Calculated properties

Crystal	Symmetry	Case	Theory	Result
ThSi2-type YSi2	-	+0.5% (001) biaxial strain	SCAN	near-Fermi-level density of states (DOS, window half-width ≈ 0.2 eV) 0.421 states/eV per atom
Ba1 Ir1 Rh1 Sn2	#119	-	r2SCAN+rVV10+SOC	near-Fermi-level density of states (DOS, window half-width ≈ 0.2 eV) 0.358 states/eV per atom
CoIn	Pm-3m	-	DFT (LDA)	near-Fermi-level density of states (DOS, window half-width ≈ 0.2 eV) 0.772 states/eV per atom; avg. Fermi velocity vF 2.867 10⁵ m/s; spin polarization near the Fermi level 19.97 %; highest spin moment of any atom 0.185 μ_B
La1 Rh2 Zn3	#191	-	DFT-r2SCAN	near-Fermi-level density of states (DOS, window half-width ≈ 0.2 eV) 0.484 states/eV per atom
Ga2 N4 Sc1 Y1	#123	with the lattice vectors of YScIn2N4	rVV10	near-Fermi-level density of states (DOS, window half-width ≈ 0.2 eV) 0.169 states/eV per atom
Mg1 Ni2 Sb1	#225	-	SCAN	near-Fermi-level density of states (DOS, window half-width ≈ 0.2 eV) 0.394 states/eV per atom; avg. Fermi velocity vF 6.606 10⁵ m/s
KNa2Hg3SbP	R3m	-	DFT-HSE06	near-Fermi-level density of states (DOS, window half-width ≈ 0.2 eV) 0.358 states/eV per atom
Nb2 Pd3 Pt1	#25	-	HSE12s	near-Fermi-level density of states (DOS, window half-width ≈ 0.2 eV) 0.501 states/eV per atom